First-principles data

According to DFT-PBEsol, the band of the O-H stretch of OH bonded to Ru and Si (one mode per cell) at the reacting site before the step O-Ru(C5H5)* + H2O + H2O → O-Ru(OH)* + CpH + H2O (earlier: RuCp2 binds at O-H and loses Cp as CpH) on α-cristobalite SiO2(101) with a single-silanol density of 4.9 nm⁻² (1.6 nm² per periodic cell) (remark: not checked against measurements; rough, from few k-points) has an in-plane IR intensity per cell (x + y) of 73 km/mol.